HfNbV (Imma) was studied in r²SCAN, where its calculated electronic band gap equals 0.0 eV.

Within HSE, TlNiF6 (P-1) is found to have a calculated electronic band gap of 2.8 eV.

Within r²SCAN, B₂La₃Pd₇ (R3̄m) is found to have a calculated electronic band gap of 0.0 eV.

Within r²SCAN, Rb₂CuCl₄·2H₂O (P4₂/mnm) is found to have a calculated electronic band gap of 1.5 eV.

Within HSE, C₁₂H₁₇IO₃ (P2₁) is found to have a calculated electronic band gap of 4.6 eV.

Within HSE, CeNa₃Pu₂Se₆ (C2/m) is found to have a calculated electronic band gap of 2.4 eV.

O₂₁S₆Y₂ (P1̄) was studied in r²SCAN, where its calculated electronic band gap equals 6.1 eV.

AuBi₂Rb₅ (R3̄m) was studied in HSE, where its calculated electronic band gap equals 0.8 eV.

Fe₆GeTi (P4/mmm) was studied in r²SCAN, where its calculated electronic band gap equals 0.0 eV.

Within HSE, KNaPb2Cl6 (R3) is found to have a calculated electronic band gap of 4.3 eV.

Within r²SCAN, Au6SnSb2 (Fdd2) is found to have a calculated electronic band gap of 0.0 eV.

FeNiPdPt (I4̄m2) was studied in HSE, where its calculated electronic band gap equals 0.0 eV.

CoMn₄O₈ (R3̄m) was studied in r2SCAN+U, where its calculated electronic band gap equals 1.1 eV.

Within r2SCAN+U, Mn₃Cr₄CmO₁₂ (Im3̄) is found to have a calculated electronic band gap of 1.6 eV.

Within HSE, Se₆SrY₄ (Cmcm) is found to have a calculated electronic band gap of 0.0 eV.

Y6NpO12 (R-3) was studied in r²SCAN, where its calculated electronic band gap equals 2.2 eV.

Within r2SCAN+rVV10, C12H12O3 (P-1) is found to have a calculated electronic band gap of 2.3 eV.

Within HSE, C₂₄H₂₆Cr (P1̄) is found to have a calculated electronic band gap of 2.0 eV.

Within HSE, CsF₃K (P2₁/m) is found to have a calculated electronic band gap of 3.2 eV.

O₁₂Te₃Tl₂V (R3̄m) was studied in HSE, where its calculated electronic band gap equals 2.5 eV.

Within HSE, BCoH₂O₆P (P3₁21) is found to have a calculated electronic band gap of 5.1 eV.

Within r²SCAN, AlGaIr₂Mn₂Ta₂ (P4̄m2) is found to have a calculated electronic band gap of 0.2 eV.

Within HSE, Ba₇EuIr₂O₁₂ (R32) is found to have a calculated electronic band gap of 1.1 eV.

Na2Cr2SnS6 (C2/m) was studied in HSE, where its calculated electronic band gap equals 2.6 eV.

Within HSE, K₂Fe₃(P₂O₇)₂·2H₂O (P2₁/c) is found to have a calculated electronic band gap of 3.9 eV.

Within HSE, C₂₀H₂₀CoN₆O₁₀ (P1̄) is found to have a calculated electronic band gap of 2.5 eV.

Within r²SCAN, AuCuO₂ (P6₃/mmc) is found to have a calculated electronic band gap of 0.0 eV.

Within r²SCAN, MgRh2B (Pmma) is found to have a calculated electronic band gap of 0.0 eV.

Sr2LuPaO6 (P21/c) was studied in HSE, where its calculated electronic band gap equals 5.4 eV.

Within r²SCAN, Y5IrSe4 (I4/mmm) is found to have a calculated electronic band gap of 0.0 eV.

Within HSE, NaBaZrF7 (Pnma) is found to have a calculated electronic band gap of 8.6 eV.

Within HSE, MnGa2TeO8 (Cmmm) is found to have a calculated electronic band gap of 3.0 eV.